Task: estimate the PBEsol result for Ga3AlBSb5 (R3m, No. 160) ((0001) biaxial strain, ε = +1%).
Answer: DOS within ~0.2 eV of EF 0.042 states/eV per atom, total energy per atom referenced to zero strain 1.997 meV/atom and mean in-plane stress (negative in compression) 1.186 GPa

Q: What does r2SCAN give for PtCuO2 (R-3m, No. 166)?
A: The DOS within ~0.2 eV of EF is 0.826 states/eV per atom.

Q: What does HSE06 give for IrCu4Ag (P3m1, No. 156) (ε_[11-20] = +1%, uniaxial) (remark: doubtful: the average over energy may be far from the value at the Fermi level itself, and can even change the other way)?
A: The DOS within ~0.2 eV of EF is 0.376 states/eV per atom.

Q: What does LDA give for ScV2 (P6/mmm, No. 191) ((0001) biaxial strain, ε = +2%)?
A: The DOS within ~0.2 eV of EF is 1.137 states/eV per atom, the average Fermi velocity is 2.597 10⁵ m/s and the mean in-plane stress (negative in compression) is 4.718 GPa.

Task: estimate the PBEsol result for NiCuAl2 (Cmme) (on the lattice of IrCuAl2).
Answer: DOS within ~0.2 eV of EF 0.387 states/eV per atom

Task: estimate the PBEsol result for LaRuPbSi (P2_1/m, No. 11).
Answer: DOS within ~0.2 eV of EF 0.430 states/eV per atom

Q: What does PBEsol+SOC give for ZrTiCoIn (P4mm)?
A: The DOS within ~0.2 eV of EF is 1.000 states/eV per atom.

Task: estimate the rSCAN result for Mo3NbAl2N2 (P3m1, No. 156).
Answer: DOS within ~0.2 eV of EF 0.735 states/eV per atom

Task: estimate the r2SCAN result for Fe2Co (P-3m1) (+2.4% biaxial strain in the (0001) plane).
Answer: DOS within ~0.2 eV of EF 0.386 states/eV per atom, average Fermi velocity 6.137 10⁵ m/s, spin polarisation near the Fermi level -33.72 %, highest spin moment of any atom 2.888 Bohr magnetons, orbital magnetic moment μL of the most magnetic species 0.057 Bohr magnetons and total energy per atom referenced to zero strain 16.59 meV/atom

Q: What does MS2 give for Mg3Y3PtCu2 (P-62m, No. 189) (under 8 GPa pressure)?
A: The DOS within ~0.2 eV of EF is 0.961 states/eV per atom.

Task: estimate the PBEsol result for V5Ru4Co (P4/mmm, No. 123).
Answer: DOS within ~0.2 eV of EF 1.339 states/eV per atom, spin polarisation near the Fermi level -7.70 % and highest spin moment of any atom 0.882 Bohr magnetons

Q: What does SCAN give for TaPd (R-3m, No. 166)?
A: The DOS within ~0.2 eV of EF is 0.778 states/eV per atom, the average Fermi velocity is 5.229 10⁵ m/s and the relative total energy (P4/nmm phase taken as zero) is 246.1 meV/atom.

Task: estimate the TM result for Cu2CdSnSe4 (Pmm2) (+3% shear strain between [001] and [010]).
Answer: DOS within ~0.2 eV of EF 0.076 states/eV per atom

Task: estimate the PBEsol result for Ga2Se2Te (R3m, No. 160).
Answer: DOS within ~0.2 eV of EF 0.288 states/eV per atom

Task: estimate the PBEsol result for V4N (Pm-3m, No. 221) (fixed Mn4N cell).
Answer: DOS within ~0.2 eV of EF 1.039 states/eV per atom, elastic tensor component C11 587.4 GPa, elastic tensor component C12 372.4 GPa and elastic tensor component C44 -20.25 GPa

Task: estimate the rev-vdW-DF2 result for Cu2HgPbS4 (I-42m, No. 121).
Answer: DOS within ~0.2 eV of EF 0.279 states/eV per atom